Mg2Ge (P63/mmc); DFT (PBEsol); net magnetic moment μ 0.00 μ_B/atom
Hg1 I4 Zn1 (P2₁/m); HSE06+D3; net magnetic moment μ 0.00 μ_B/atom
C1 In1 Sc2 (P6₃/mmc); DFT (r2SCAN); net magnetic moment μ 0.00 μ_B/atom
C1 Sn1 Ti1 V1 (P-3m1); r2SCAN+rVV10; width of the photon-energy range with indefinite permittivity 0.00 eV; C* value in CIELAB colour space 2; perceptual lightness L* 73; a* 1; b* -1; minimum plasma energy over polarizations 2.02 eV
Ag1 In2 La1 Mg1 Ni1 (Cmcm); DFT (r2SCAN); E_f -0.31 eV per atom
ZrIrPt (Pnma), wavelength: 450, thickness: 10; PBEsol, for the best-conducting or the mean polarisation; lowest plasmon energy (best-conducting or mean polarization) 13.05 eV
RbAu3Zn4 (P4/mmm); DFT (r2SCAN); density ρ 9.19 g cm⁻³; energy relative to competing phases 88 meV/atom; cohesive energy 2.30 eV per atom; density of states at the Fermi energy 0.38 per eV per atom
Al2 Ca1 Se4 (Imma); DFT (r2SCAN); computed band gap 3.32 eV
RhB (P63/mmc); DFT (PBEsol); mean linear thermal expansion coefficient at room temperature (full QHA, PBEsol) 7.8 ppm/°C; magnitude ratio of negative to positive mode contributions to the CTE at room temperature (PBEsol) 0.0 %
Rh1 Tc1 Ti2 (Fm-3m); phonons alone in r2SCAN, at 300 K; electron mean free path λ at room temperature (r2SCAN) 27.2 nm
anti-PbCl2-type Cs₂Se; hybrid DFT (HSE06); computed band gap 2.76 eV
Al7 B4 Ti1 (P-3m1); DFT (r2SCAN); solar absorption efficiency of a flat surface 16 %; localised surface plasmon Q factor (−ε_1/ε_2) for 532 nm light 1.39; R at 532 nm 82 %; visible light transmittance of a film 10 nm thick 13 %
As1 Nb1 Ru1 (P6₃mc); DFT (r2SCAN); volume 16.2 Å^3/atom
I2 Mg1 O6 (P2₁); hybrid DFT (HSE06); E_f -0.84 eV per atom
N1 P1 (Pnma); hybrid DFT (HSE06); computed band gap 2.26 eV
Al1 Cs2 Na1 P2 (Ibam); vdW-DF3-opt2; density ρ 3.70 g cm⁻³; energy relative to competing phases -65 meV/atom
F4 Mg1 Pb1 (Cmc2₁); r2SCAN+rVV10; net magnetic moment μ 0.00 μ_B/atom
Li4Pb2Si3O12 (R-3c); DFT (r2SCAN); ε_elec from r2SCAN 3.40
As3 La4 (I-43d); a learned potential, at 300 K with vibrations, on a structure that the potential relaxed and DFT didn't; vibrationally corrected equilibrium volume at room temperature (machine learning interatomic potential) 27.57 Å^3/atom
Cs1 F6 Na1 Pb1 (F-43m); DFT (r2SCAN); net magnetic moment μ 0.00 μ_B/atom
WOsRh2 (P4/mmm); DFT (r2SCAN); density ρ 16.96 g cm⁻³; energy relative to competing phases 72 meV/atom; cohesive energy 6.89 eV per atom; density of states at the Fermi energy 0.41 per eV per atom
Ca2 Li1 Lu1 Se4 (Cmmm); DFT (r2SCAN); ε_inf 5.48
Ca1 In3 (Pm-3m); DFT (r2SCAN); solar absorption efficiency of a flat surface 17 %; localised surface plasmon Q factor (−ε_1/ε_2) for 633 nm light 1.81; R at 633 nm 84 %; visible light transmittance of a film 10 nm thick 23 %; variation of reflectance R with polarisation at 633 nm 0 points
Al1 In1 S2 (I-42d); hybrid DFT (HSE06); computed band gap 2.31 eV
ScWC2 (P63/m); DFT (PBEsol); net magnetic moment μ 0.00 μ_B/atom
Br1 O1 Sc1 (Pmmn); G0W0@r2SCAN; smallest direct quasiparticle gap from G0W0 on top of r2SCAN 6.31 eV; lowest direct bandgap relative to the fundamental bandgap (one-shot GW from r2SCAN) 0.00 eV
Hf1 Nb4 Ta1 (P4/mmm); DFT (PBEsol); Allen–Dynes logarithmic average frequency 12.3 meV; defect-free London length λ_L 49 nm; clean-limit coherence length 10 nm; relative spread of the superconducting gap Δ_k across the Fermi surface 23 %; λ × mean-squared phonon energy 359 meV²
Ru1 Si3 Th1 (I4mm); DFT (PBEsol); mean linear thermal expansion coefficient at room temperature (full QHA, PBEsol) 7.5 ppm/°C; magnitude ratio of negative to positive mode contributions to the CTE at room temperature (PBEsol) 0.0 %
Be4 S5 Zn1 (P2₁); hybrid DFT (HSE06); computed minimum direct energy gap 4.92 eV; density ρ 2.84 g cm⁻³; energy relative to competing phases 19 meV/atom
Ca1 Cs2 H6 Pb1 (P4/mmm); r2SCAN with independent particles and r2SCAN's gap, where absorption reaches 1 per μm; absorption onset (α = 1 μm⁻¹) 0.42 eV
K1 Mg1 P1 (P4/nmm); GW (G0W0@r2SCAN); computed band gap 3.03 eV
Cl4 Zr1 (Cmmm); r2SCAN+D4; wavenumber of the softest optical phonon 19 1/cm; wavenumber of the highest vibrational mode at the Brillouin zone center with TO–LO splitting 432 1/cm; combined spectral width of the hyperbolic regions 250 1/cm; frequency of the softest polar mode 63 1/cm